| Formula | Case | Theory | Remark | Result |
|---|---|---|---|---|
| aqueous etch step in which HF2⁻ breaks the Si-N bond of SiF2-NH in silicon nitride modeled as the ring cluster SiF2NH(SiH2NH) | 3 added explicit waters, c(etchant) = 1 mol/L, associative path instead of the lowest path located | PBE0-D3(BJ)/SMD//B3LYP-D4 | this method missed its lab check; ωB97M-V's Si-N barriers are far below those from measured etch rates | overall free-energy barrier ΔG‡ (25 °C, largest climb from the reactants or any earlier minimum) 31.6 kJ mol⁻¹ |
| aqueous cleavage of the Si-O bond of Si(OH)-O at a corner of the cube Si8O12, whose other corners bear H (a cluster model of SiO2) by F⁻ | microsolvated by 3 extra waters, 1 mol/L etchant, associative route | LC-ωPBE-D3(BJ)/SMD//B3LYP-D4 | this method missed its lab check | overall free-energy barrier ΔG‡ (25 °C, largest climb from the reactants or any earlier minimum) 73.2 kJ mol⁻¹; log10 of the per-bond transition state theory rate in s⁻¹ at 25 °C in 1 M etchant 0.0 |
| rupture of the Y–O linkage of Y(OH)2(H2O)–OSi(OH)3 (a molecular model of yttrium silicate) on reaction with H3PO4 in water | with 3 extra explicit water molecules and 1 M etchant, route where the new group first attaches to the metal | ωB97M-V/C-PCM//B3LYP-D4 | this method missed its lab check; the metal has fewer neighbors than in many solids, so may react far more easily than its film; the metal may hold too few waters; ωB97M-V's barriers on metals are below measured ones; forms with a further bridge, which can be much lower, were left out | overall free-energy barrier ΔG‡ (25 °C, largest climb from the reactants or any earlier minimum) 41.1 kJ mol⁻¹; log10 of the per-bond transition state theory rate in s⁻¹ at 25 °C in 1 M etchant 5.6 |
| Si-N cleavage reaction in silicon nitride wet etching by aqueous OH⁻ (model cluster Si(NH2)3-NH2) | microsolvated by 2 extra waters, 1 mol/L etchant, associative route | ωB97M-V/SMD//B3LYP-D4 | this method missed its lab check; ωB97M-V's Si-N barriers are far below those from measured etch rates | overall free-energy barrier ΔG‡ (25 °C, largest climb from the reactants or any earlier minimum) 71.3 kJ mol⁻¹; log10 of the per-bond transition state theory rate in s⁻¹ at 25 °C in 1 M etchant 0.3; per-bond log_10(k_TST/L mol⁻¹ s⁻¹) at 25 °C in the dilute limit 0.3 |
| wet-etch step in which aqueous OH⁻ breaks the Si-Ge bond of the SiGe cluster model SiH2(GeH3)-GeH3 | 1 M etchant, 4 more waters treated explicitly, direct channel with no intermediate adduct, distinct from the lowest-lying path found | PBE0-D3(BJ)/SMD//B3LYP-D4 | this method missed its lab check; ωB97M-V's barriers for Ge and SiGe are far above those from measured etch rates | overall free-energy barrier ΔG‡ (25 °C, largest climb from the reactants or any earlier minimum) 60.1 kJ mol⁻¹ |
| reaction Ge(GeH3)(OH)2-GeH3 + OH⁻ (Ge-Ge cleavage, aqueous, Ge cluster model) | 1 additional explicit water molecule(s), etchant 1 mol/L, associative pathway | r2SCAN-D4/SMD//B3LYP-D4 | this method missed its lab check; with so few waters the barrier may be far off; ωB97M-V's barriers for Ge and SiGe are far above those from measured etch rates | overall free-energy barrier ΔG‡ (25 °C, largest climb from the reactants or any earlier minimum) 50.6 kJ mol⁻¹; log10 of the per-bond transition state theory rate in s⁻¹ at 25 °C in 1 M etchant 3.9 |
| aqueous-phase scission of the silicon–oxygen bond in SiF3-OSi(OH)3 (a molecular model for SiO2) by the F⁻ ion | microsolvated by 2 extra waters, 1 mol/L etchant, associative route | PBE0-D3(BJ)/SMD//B3LYP-D4 | this method missed its lab check | overall free-energy barrier ΔG‡ (25 °C, largest climb from the reactants or any earlier minimum) 48.8 kJ mol⁻¹; log10 of the per-bond transition state theory rate in s⁻¹ at 25 °C in 1 M etchant 4.2 |
| HCl-mediated Ta–O bond scission in the Ta2O5 model cluster TaO(OH)2-OTaO(OH)2 in water | route starting with metal binding of the new group, in 1 M pre-associated etchant with 3 extra explicit solvent waters | ωB97M-V/SMD//B3LYP-D4 | this method missed its lab check; rough, as its top isn't a saddle; the metal has fewer neighbors than in many solids, so may react far more easily than its film; the metal may hold too few waters; ωB97M-V's barriers on metals are below measured ones; forms with a further bridge, which can be much lower, were left out | Δ‡G at 25 °C (greatest increase from the reactants or any preceding local minimum, counting those off the path) 64.0 kJ mol⁻¹; log₁₀(k_TST/s⁻¹) per bond (25 °C, [preassociated etchant] = 1 M) 1.6 |
| aqueous cleavage of the Ge-O bond of Ge(GeH3)3-OH (a cluster model of germanium) by HF2⁻ | 3 added explicit waters, c(etchant) = 1 mol/L, associative path instead of the lowest path located | ωB97M-V/SMD//B3LYP-D4 | this method missed its lab check; rough, as a constrained structure stands in for a saddle | overall free-energy barrier ΔG‡ (25 °C, largest climb from the reactants or any earlier minimum) 53.2 kJ mol⁻¹ |
| Si–O bond scission in Si(OSiH3)(OH)2-OSiH3, a molecular model of SiO2, via acidic hydrolysis with H3O⁺ in water | 1 additional explicit water molecule(s), etchant 1 mol/L, associative pathway | ωB97M-V/SMD//B3LYP-D4 | this method missed its lab check; with so few waters the barrier may be far off | overall free-energy barrier ΔG‡ (25 °C, largest climb from the reactants or any earlier minimum) 78.8 kJ mol⁻¹; log10 of the per-bond transition state theory rate in s⁻¹ at 25 °C in 1 M etchant -1.0; per-bond log_10(k_TST/L mol⁻¹ s⁻¹) at 25 °C in the dilute limit -1.0 |
| wet-chemical oxidation of silicon by an aqueous NH3/H2O2 mixture as modeled at the Si-Si bond of the SiH(SiH3)F-SiH3 cluster | microsolvated by 3 additional waters, 1 M etchant with its components preassociated, oxidation via a stepwise route | r2SCAN-D4/SMD//B3LYP-D4 | this method missed its lab check | overall free-energy barrier ΔG‡ (25 °C, largest climb from the reactants or any earlier minimum) 34.4 kJ mol⁻¹; log₁₀(k_TST/s⁻¹) per bond (25 °C, [preassociated etchant] = 1 M) 6.8 |
| water attack on cluster-modeled ZrO2 (Zr(OH)3-OZr(OH)3) with Zr-O bond rupture in aqueous solution | +2 explicit H2O, pure H2O, hydrolysis | ωB97M-V/C-PCM//B3LYP-D4 | this method missed its lab check; rough, as its top isn't a saddle; the metal has fewer neighbors than in many solids, so may react far more easily than its film; the metal may hold too few waters; ωB97M-V's barriers on metals are below measured ones; forms with a further bridge, which can be much lower, were left out | overall free-energy barrier ΔG‡ (25 °C, largest climb from the reactants or any earlier minimum) 75.1 kJ mol⁻¹; log10(k_Eyring/s⁻¹) per bond at 25 °C in pure water -0.4 |
| aqueous Ge–H oxidation of germanium, modeled as a GeH(GeH3)(OH)-H cluster, with H2O2 as the oxidant | reactants plus 3 explicit H2O, etchant conc. 1 M, multistep oxidative route | ωB97M-V/SMD//B3LYP-D4 | this method missed its lab check; ωB97M-V's barriers for Ge and SiGe are far above those from measured etch rates | overall free-energy barrier ΔG‡ (25 °C, largest climb from the reactants or any earlier minimum) 154.9 kJ mol⁻¹; log10 of the per-bond transition state theory rate in s⁻¹ at 25 °C in 1 M etchant -14.3; per-bond log_10(k_TST/L mol⁻¹ s⁻¹) at 25 °C in the dilute limit -14.3 |
| the aqueous oxidation of the Si-Ge bond of Si(OH)3-Ge(SiH3)3 (a cluster model of SiGe) by HO2⁻ | 3 further explicit waters, etchant at 1 mol/L, multistep oxidation | r2SCAN-D4/SMD//B3LYP-D4 | this method missed its lab check; another path, with a much lower barrier, may be taken instead; ωB97M-V's barriers for Ge and SiGe are far above those from measured etch rates | overall free-energy barrier ΔG‡ (25 °C, largest climb from the reactants or any earlier minimum) 26.7 kJ mol⁻¹; log10 of the per-bond transition state theory rate in s⁻¹ at 25 °C in 1 M etchant 8.1 |
| combined attack of HF and H3O⁺ in water that cleaves the Mo–N bond of the oxidized molybdenum nitride surface model MoO2(OH)-NHMoO2OH | route starting with metal binding of the new group, in 1 M pre-associated etchant with 3 extra explicit solvent waters | LC-ωPBE-D3(BJ)/SMD//B3LYP-D4 | this method missed its lab check; the metal has fewer neighbors than in many solids, so may react far more easily than its film; the metal may hold too few waters; ωB97M-V's barriers on metals are below measured ones; forms with a further bridge, which can be much lower, were left out | overall free-energy barrier ΔG‡ (25 °C, largest climb from the reactants or any earlier minimum) 38.3 kJ mol⁻¹; log₁₀(k_TST/s⁻¹) per bond (25 °C, [preassociated etchant] = 1 M) 6.1 |
| aqueous wet-etch step cleaving the Ti-N bond of Ti(OH)3-NHTi(OH)3 with HO2⁻ as an intact O-O-bonded species, Ti(OH)3-NHTi(OH)3 representing the oxidised surface of Ti nitride | with 3 extra explicit water molecules and 1 M etchant, route where the new group first attaches to the metal | LC-ωPBE-D3(BJ)/SMD//B3LYP-D4 | this method missed its lab check; the metal has fewer neighbors than in many solids, so may react far more easily than its film; the metal may hold too few waters; ωB97M-V's barriers on metals are below measured ones; forms with a further bridge, which can be much lower, were left out | overall free-energy barrier ΔG‡ (25 °C, largest climb from the reactants or any earlier minimum) 32.3 kJ mol⁻¹; log10 of the per-bond transition state theory rate in s⁻¹ at 25 °C in 1 M etchant 7.1 |
| Si-H bond oxidation by H2O2 together with HCl in water, with the Si(OSiH3)(SiH3)2-H cluster representing silicon's native oxide | microsolvated by 3 additional waters, 1 M etchant with its components preassociated, oxidation via a stepwise route | ωB97M-V/SMD//B3LYP-D4 | this method missed its lab check | overall free-energy barrier ΔG‡ (25 °C, largest climb from the reactants or any earlier minimum) 118.5 kJ mol⁻¹; log₁₀(k_TST/s⁻¹) per bond (25 °C, [preassociated etchant] = 1 M) -8.0 |
| the aqueous cleavage of the In-O bond of InCl2(H2O)-OIn(OH)2(H2O) (a cluster model of In2O3) by F⁻ | 3 further explicit waters, etchant at 1 mol/L, an alternative to the lowest path found, a path on which the metal first binds the new group | ωB97M-V/SMD//B3LYP-D4 | this method missed its lab check; the metal has fewer neighbors than in many solids, so may react far more easily than its film; the metal may hold too few waters; ωB97M-V's barriers on metals are below measured ones; forms with a further bridge, which can be much lower, were left out | overall free-energy barrier ΔG‡ (25 °C, largest climb from the reactants or any earlier minimum) 56.0 kJ mol⁻¹ |
| the aqueous cleavage of the Si-O bond of Si(OH)2-O in the ring Si(OH)2O(SiH2O)4 (a cluster model of SiO2) by F⁻ with NH4⁺ | 3 further explicit waters, etchant at 1 mol/L, its parts already together, associative path | ωB97M-V/C-PCM//B3LYP-D4 | this method missed its lab check | overall free-energy barrier ΔG‡ (25 °C, largest climb from the reactants or any earlier minimum) 55.8 kJ mol⁻¹; log₁₀(k_TST/s⁻¹) per bond (25 °C, [preassociated etchant] = 1 M) 3.0 |
| the aqueous cleavage of the Si-O bond of Si(OH)2-O in the ring Si(OH)2O(SiH2O) (a cluster model of strained SiO2) by water (helped by NH3) | 3 further explicit waters, etchant at 1 mol/L, an alternative to the lowest path found, associative path | ωB97M-V/SMD//B3LYP-D4 | this method missed its lab check | overall free-energy barrier ΔG‡ (25 °C, largest climb from the reactants or any earlier minimum) 24.6 kJ mol⁻¹ |
| H2O2-induced oxidation in water of the Ga–As linkage in a Ga(OH)2(H2O)–AsH2 cluster representing GaAs | 1 further explicit water, etchant at 1 mol/L, a second alternative to the lowest path found, multistep oxidation | PBE0-D3(BJ)/SMD//B3LYP-D4 | this method missed its lab check; the metal has fewer neighbors than in many solids, so may react far more easily than its film; the metal may hold too few waters; ωB97M-V's barriers on metals are below measured ones | overall free-energy barrier ΔG‡ (25 °C, largest climb from the reactants or any earlier minimum) 90.6 kJ mol⁻¹ |
| Si–Si oxidation reaction between the ClO⁻ anion and the SiH(SiH3)(OH)–SiH3 molecular cluster model of silicon in water | oxidation by a one-step mechanism, 1 mol dm⁻³ etchant, 3 explicit water molecules added | ωB97M-V/SMD//B3LYP-D4 | this method missed its lab check; only the oxidant's O transfer was searched, and its Cl transfer may be much faster | overall free-energy barrier ΔG‡ (25 °C, largest climb from the reactants or any earlier minimum) 37.2 kJ mol⁻¹; log10 of the per-bond transition state theory rate in s⁻¹ at 25 °C in 1 M etchant 6.3; per-bond log_10(k_TST/L mol⁻¹ s⁻¹) at 25 °C in the dilute limit 6.3 |
| Sn-O bond breaking by H2O2(aq), without O-O scission, in SnO modeled as a Sn(OH)-OSnOH cluster | 3 further explicit waters, etchant at 1 mol/L, a second alternative to the lowest path found, a path on which the metal first binds the new group | r2SCAN-D4/SMD//B3LYP-D4 | this method missed its lab check; the metal has fewer neighbors than in many solids, so may react far more easily than its film; the metal may hold too few waters; ωB97M-V's barriers on metals are below measured ones; forms with a further bridge, which can be much lower, were left out | overall free-energy barrier ΔG‡ (25 °C, largest climb from the reactants or any earlier minimum) 42.0 kJ mol⁻¹ |
| Si–Si oxidation reaction between the HO2⁻ anion and the Si(SiH3)(OH)2–SiH3 molecular cluster model of silicon in water | 1 further explicit water, etchant at 1 mol/L, an alternative to the lowest path found, multistep oxidation | PBE0-D3(BJ)/SMD//B3LYP-D4 | this method missed its lab check; with so few waters the barrier may be far off | overall free-energy barrier ΔG‡ (25 °C, largest climb from the reactants or any earlier minimum) 34.2 kJ mol⁻¹ |